First-principles data

| Formula | Space group | Functional | Basal-plane ρλ [10⁻¹⁶ Ω m²] | ρλ along the c-axis [10⁻¹⁶ Ω m²] |
|---|---|---|---|---|
| TaAl<sub>2</sub>Cu | #123 | SG4 | 16.38 | 13.57 |